First-principles data

Within r2SCAN+SOC, MgIrAgIn (space group F-43m) (remark: doubtful: it includes the strain energy of another functional's geometry) is found to have a heat of formation of -0.2 eV/atom.
Within r2SCAN+D3(BJ)-ATM+SOC, a sheet of Nb3S4 (space group P-3m1) (1 layer) is found to have a heat of formation of -1.3 eV/atom.